Computed values

compound & space group & functional & atomic volume [Å³/atom] \\
\hline
La2NpS5 & Pnma & DFT (r2SCAN) & 23.6 \\